Calculated properties

Task: estimate the rev-vdW-DF2 result for the band of the bend of OH bonded to Ga (the lower in wavenumber of 2 such; one mode per cell) at the reacting site before the step O-H* + Si(OEt)4 → O-Si(OEt)3* + EtOH on a-InGaZnO4 (6.9 OH/nm²) (1.2 nm² cell) (remark: not checked against measurements; one small patch, and a learned potential made the glass).
Answer: IR band intensity per simulation cell (electric field along the surface normal) 11 km/mol

Task: estimate the rev-vdW-DF2 on r²SCAN+rVV10 geometries result for the reaction Si-O + NH3 → Si-NH2 + H-O of one molecule with one Si-O bond in Hf2Si2O5N2 glass (at one 1.65 Å bond picked as typical, with the attacked Si bonded to 2 O and 2 N, and the leaving O to 1 Si and 2 Hf at angles of 85° and 133° to the bond) (remark: barely checked against measurements; a learned potential made the glass; other bonds change too; probably about 0.2 eV too low, to judge by coupled cluster on molecules; the search is unsure in glasses with a metal; the highest of 2 saddles; includes a lasting rearrangement of the glass; a higher saddle may lie on the way).
Answer: TS energy (relative to the isolated molecule and bare glass) 3.24 eV

Q: What does HSE06 on r²SCAN geometries give for an O atom (bonded to 3 Ga at 1.82 to 2.00 Å) (the 2nd highest in coupling of 3 such) in Ga2O3 in the amorphous phase (defect-free, quenched sample 8) (remark: such values missed their lab check; a learned potential made the glass)?
A: The ¹⁷O quadrupole coupling C_Q (eQV_zz/h) is 4.98 MHz.

Task: estimate the RPBE//rev-vdW-DF2 result for SiCl4(ads) → SiCl3(ads) + Cl(ads) on WSi2(112) (tetragonal, Si termination, N precoverage 7.2 nm⁻²) (1.24 nm² cell) (remark: the surface itself rearranges; the barrier may be too high, as the path starts above the reactants' lowest state; the saddle has no imaginary mode on a rigid slab; the layer rearranges into a higher form than its reference, and a lower one may exist).
Answer: ETS − E(separately adsorbed products) 2.85 eV

Q: What does DD-PBE0 on HSE06 geometries give for Mn at a substitutional site in cubic diamond (carbon) (charge 0, spin 1/2, about D2d symmetry, nucleus: C with 4 C at 1.54 to 1.55 Å, 2.96 Å from the atom with the most spin, mean of 8 alike)?
A: The ¹³C Fermi contact term a is -1.23 MHz, the dipolar part of the ¹³C hyperfine interaction, (A∥ − A_iso)/2 is 0.81 MHz and the spin density integrated over the atom's Voronoi cell is -0.001 electrons.

Task: estimate the HSE06 on r²SCAN geometries result for an In atom (bonded to 6 O; 3.90 Å from the defect) at an O vacancy (charge +2; the missing O was bonded to 1 In and 2 Zn; nearest metals In at 2.2 Å, Zn at 2.7 Å, Zn at 2.8 Å, Zn at 2.8 Å and Zn at 3.0 Å) in amorphous In-Ga-Zn oxide (In:Ga:Zn = 5:1:6) (remark: such values missed their lab check, which had only other elements; a learned potential made the glass; includes a lasting rearrangement of the glass).
Answer: ¹¹⁵In nuclear quadrupole coupling constant (C_Q) 90 MHz

Q: What does RPBE give for GB diffusion of Br in the Σ5 (310)[001] symmetric tilt GB of fcc Rh (remark: the same calculation in r2SCAN missed its lab check)?
A: The activation enthalpy of diffusion in the [001] direction, including any defect formation enthalpy is 1.56 eV, the activation enthalpy of diffusion in the [1-30] direction, including any defect formation enthalpy is 1.49 eV, the activation energy difference relative to bulk diffusion, along the easiest direction is -1.23 eV and the effective boundary activation energy with segregation, Qgb + E_seg, minus the bulk activation energy (lowest-Q direction) is -2.60 eV.

Task: estimate the r²SCAN on HSE06 geometries result for Ta in an interstitial position in alpha-alumina (R-3c, rhombohedral) (charge +1, spin 1, about S6 symmetry, nucleus: Al with 6 O at 1.82 to 2.01 Å, 2.87 Å from the atom with the most spin, mean of 6 alike).
Answer: spin density integrated over the atom's Voronoi cell 0.009 electrons

Q: What does transition-state theory with Eckart tunneling on r²SCAN-D4//ωB97X-D3(BJ) give for IrCl3 + SiH3N(CH3)2 → Ir(N(CH3)2)Cl2 + SiH3Cl (ligand exchange, gas phase) (remark: not checked against measurements; needs a change of spin, so may be far slower; overstated, as the saddle lies below the reactants; strong spin-orbit coupling is left out)?
A: The decadic logarithm of the infinite-pressure rate coefficient in cm³ s⁻¹ molecule⁻¹ for the triplet route at 100 °C is -9.5, the decadic logarithm of the infinite-pressure rate coefficient in cm³ s⁻¹ molecule⁻¹ for the triplet route at 200 °C is -9.5, the decadic logarithm of the infinite-pressure rate coefficient in cm³ s⁻¹ molecule⁻¹ for the triplet route at 300 °C is -9.8 and the decadic logarithm of the infinite-pressure rate coefficient in cm³ s⁻¹ molecule⁻¹ for the triplet route at 400 °C is -10.6.

Q: What does DFT-r2SCAN give for a Zn atom (neighbours O at 1.90, 1.95, 1.97 and 2.16 Å; nearest metal Ga at 2.71 Å; 4.21 Å from the defect) at an O vacancy holding one H (charge 0; as H on metal; the missing O was bonded to 3 Ga and 1 Zn; nearest metals Ga at 1.7 Å, Ga at 1.9 Å, Ga at 2.5 Å, Zn at 2.7 Å and Ga at 3.6 Å) in amorphous indium gallium zinc oxide with an atomic ratio of In:Ga:Zn = 1:4:1 (remark: a learned potential made the glass; it may ionize in a larger cell; this form is never the stable one in HSE06)?
A: The s-orbital spin population in the atom's PAW sphere is 0.003 electrons, the l = 1 projected spin population in the atom's PAW augmentation sphere is 0.006 electrons and the d-projected spin population within the atomic PAW sphere is 0.012 electrons.

Q: What does rev-vdW-DF2 give for Al(N(CH3)2)(EtCp) adsorbed on Al/Ru-terminated RuAl(110) (remark: an adsorbate's ring lies on the surface, and has nearly left its metal; some starts fell apart, so it may be short-lived)?
A: The net Bader charge of the adsorbate is 0.07 e, the work function shift on adsorption at 1 adsorbate per 1.77 nm² is -0.77 eV and the highest harmonic wavenumber of the adsorbate is 3084 1/cm.

Q: What does DFT-PBEsol give for gadolinium-doped HfO2, antipolar orthorhombic phase (Pbca), 6.25% of cation sites doped, 1.56% of oxygen sites vacant as compensation (clamped to the polar phase's (111) plane at -1% biaxial strain, in its own lowest orientation, one quasi-random Hf30Gd2O63 cell) (remark: not checked against measurements)?
A: The shortest axis of the pseudocubic unit cell is 5.020 Å, the intermediate edge length of the pseudocubic cell is 5.056 Å and the longest pseudocubic lattice constant is 5.207 Å.